At the r2SCAN meta-GGA level, Zr4Rh3Pt (Pm) shows an intensity reflection coefficient at 450 nm of 51 %, an intensity reflection coefficient at 550 nm of 51 %, an intensity reflection coefficient at 633 nm of 52 % and an intensity reflection coefficient at 650 nm of 52 %.

At the r2SCAN meta-GGA level, Ca5Au2Ga2 (Cmce) shows an intensity reflection coefficient at 450 nm of 62 %, an intensity reflection coefficient at 550 nm of 61 %, an intensity reflection coefficient at 633 nm of 61 % and an intensity reflection coefficient at 650 nm of 61 %.

According to r2SCAN meta-GGA, Ga5Ba3 (Cmcm, no. 63) has an intensity reflection coefficient at 450 nm of 51 %, an intensity reflection coefficient at 550 nm of 46 %, an intensity reflection coefficient at 633 nm of 48 % and an intensity reflection coefficient at 650 nm of 48 %.

According to r2SCAN meta-GGA, Sn4ZnIr3Ba2 (P-4m2, no. 115) has an intensity reflection coefficient at 450 nm of 41 %, an intensity reflection coefficient at 550 nm of 61 %, an intensity reflection coefficient at 633 nm of 62 % and an intensity reflection coefficient at 650 nm of 60 %.

At the r2SCAN meta-GGA level, Ga2InRh5Y2 (P4/mbm, no. 127) shows an intensity reflection coefficient at 450 nm of 44 %, an intensity reflection coefficient at 550 nm of 56 %, an intensity reflection coefficient at 633 nm of 59 % and an intensity reflection coefficient at 650 nm of 60 %.

At the r2SCAN meta-GGA level, YHfSi (P4/nmm) shows an intensity reflection coefficient at 450 nm of 48 %, an intensity reflection coefficient at 550 nm of 47 %, an intensity reflection coefficient at 633 nm of 45 % and an intensity reflection coefficient at 650 nm of 44 %.

According to r2SCAN meta-GGA, InAu10Sr (Pmmm, no. 47) has an intensity reflection coefficient at 450 nm of 51 %, an intensity reflection coefficient at 550 nm of 58 %, an intensity reflection coefficient at 633 nm of 64 % and an intensity reflection coefficient at 650 nm of 64 %.

At the r2SCAN meta-GGA level, Al3Co2 (I4/mmm, no. 139) shows an intensity reflection coefficient at 450 nm of 47 %, an intensity reflection coefficient at 550 nm of 46 %, an intensity reflection coefficient at 633 nm of 45 % and an intensity reflection coefficient at 650 nm of 44 %.

At the r2SCAN meta-GGA level, Al7La2 (P-3m1, no. 164) shows an intensity reflection coefficient at 450 nm of 63 %, an intensity reflection coefficient at 550 nm of 66 %, an intensity reflection coefficient at 633 nm of 64 % and an intensity reflection coefficient at 650 nm of 64 %.

At the r2SCAN meta-GGA level, Cu5Pd4Ge (P-1, no. 2) shows an intensity reflection coefficient at 450 nm of 55 %, an intensity reflection coefficient at 550 nm of 62 %, an intensity reflection coefficient at 633 nm of 65 % and an intensity reflection coefficient at 650 nm of 65 %.

According to r2SCAN meta-GGA, ordered Ga0.7Al0.3 (P-1, no. 2) has an intensity reflection coefficient at 450 nm of 88 %, an intensity reflection coefficient at 550 nm of 87 %, an intensity reflection coefficient at 633 nm of 87 % and an intensity reflection coefficient at 650 nm of 87 %.

At the r2SCAN meta-GGA level, In2Au2Mg5 (Cmce, no. 64) shows an intensity reflection coefficient at 450 nm of 83 %, an intensity reflection coefficient at 550 nm of 83 %, an intensity reflection coefficient at 633 nm of 82 % and an intensity reflection coefficient at 650 nm of 82 %.